Computed values

- amorphous InGaZnO4 of low density (4.75 g/cm³), O atom (bonded to 2 In and 1 Ga; 3.21 Å from the defect) at interstitial H (charge -1; as H on metal; nearest metals Ga at 1.6 Å, Ga at 2.0 Å, Ga at 2.8 Å, Zn at 3.3 Å and In at 3.4 Å): r²SCAN (remark: not checked against measurements; a learned potential made the glass; usually not the lowest form at this charge; without the cell's charged background, about 0.2 eV higher per unit of positive charge; with the core hole its sign may differ) O 1s BE shift (initial state only) vs. mean O BE of the defect-free film -0.34 eV, O 1s BE shift (initial state only, same atom, defective minus pristine) -0.10 eV